First-principles data

formula & symmetry & system & functional & ρ₀λ figure of merit in the constant-mean-free-path approximation [×10⁻¹⁶ Ω m²] \\
\hline
Ir1 La1 Si1 & P2$_1$3, cubic & r2SCAN structure & DFT (r2SCAN) & 33.7 \\